Calculated properties

Within HSE06+SOC, holes in BaZnP2O7 (P-1) (remark: The holes are so heavy that they may hop rather than move in bands, which the calculation assumes) is found to have a Seebeck coefficient at 900 K (doping 1e+18 per cm³) of 824 μV/K, a Seebeck coefficient at 900 K (doping 1e+19 per cm³) of 625 μV/K, a Seebeck coefficient at 900 K (doping 1e+20 per cm³) of 427 μV/K and a Seebeck coefficient at 900 K (doping 1e+21 per cm³) of 233 μV/K.
Within HSE06+SOC, n-type conduction in calcium tin telluride CaSn4Te5 (Immm, No. 71) is found to have a Seebeck coefficient at 900 K (doping 1e+18 per cm³) of -43 μV/K.
Mobile holes (h⁺) in lanthanum gold germanide LaAuGe (P63mc, No. 186) was studied in r2SCAN+SOC (remark: The undoped crystal's own electrons and holes change the coefficient by 10 μV/K or more up to 10²⁰ per cm³ at 300 K, up to 10²⁰ at 600 K and up to 10²¹ at 900 K, and the second set's often at heavier doping and lower temperature too. Those values, of which some even have their sign reversed, hang on the overlap, and on giving electrons and holes the same relaxation time. r2SCAN can close a real gap), where its Seebeck coefficient at 900 K (doping 1e+19 per cm³) equals -6 μV/K and its Seebeck coefficient at 900 K (doping 1e+20 per cm³) equals -3 μV/K.
Within r2SCAN+SOC, holes in Ga2S3 (R-3m) (remark: The undoped crystal's own electrons and holes change the coefficient by 10 μV/K or more up to 10¹⁹ per cm³ at 600 K and up to 10²⁰ at 900 K, and the second set's often at heavier doping and lower temperature too. Those values, of which some even have their sign reversed, hang on the gap, and on giving electrons and holes the same relaxation time. r2SCAN usually makes a gap too narrow. HSE06 gives these bands a gap of 1.01 eV) is found to have a Seebeck coefficient at 900 K (doping 1e+19 per cm³) of 3 μV/K.